[HSE] cubic double perovskite strontium aluminum niobate: calculated smallest direct gap = 4.61 eV, calculated E_gap with SO coupling = 4.58 eV, density = 5.54 g cm⁻³, energy relative to competing phases = -30 meV atom⁻¹
[r2SCAN+rVV10] Na4Al3Ge20 in No. 223: bulk modulus = 62 GPa
[RPBE] Sc6Mg6ReAu11Sn12 in No. 6, (100) slab: E_ads(H) from RPBE = -0.13 eV, E_ads(S) from RPBE = -0.94 eV, RPBE adsorption energy of H relative to that of S = 0.81 eV
[GGA-PBEsol] InGa2AlO6 in No. 12: shear elastic modulus = 64 GPa, modulus of elasticity in tension = 166 GPa
[r²SCAN] MoFe4Ge4 in No. 87: bulk modulus = 76 GPa
[RPBE] Ca3GaO in Pm-3m, (100) surface (remark: on the Ca2O side of (100), next to Ca and Ga): activation barrier Ea for N2(ads) dissociation calculated with the RPBE functional = 0.71 eV, DFT-RPBE energy of side-by-side N2 dissociation products = -1.40 eV
[r2SCAN+rVV10] Ag7MnGaSn3Te4Se8 in No. 1: formation energy per atom = -0.28 eV/atom
[r²SCAN] La3CuSnSe3 in No. 9: volume = 26.1 Å^3/atom
[r²SCAN] Ce2HfO5 in No. 15: shear elastic modulus = 68 GPa, modulus of elasticity in tension = 178 GPa
[r2SCAN+rVV10] Cs2Ba4Ag2Au21 in No. 12: particle flatness (Wulff model) = 4.47, proportion of the equilibrium particle surface occupied by the dominant facet type = 69 %, surface energy weighted by Wulff facet area fractions = 0.37 J/m², energy of formation of a 5 nm nanocrystal = -0.285 eV/atom
[r²SCAN] Si41C39 in P-4: volume = 10.5 Å^3/atom
[r²SCAN] La2FeAlO6 in No. 155: net magnetic moment μ = 0.00 μB/atom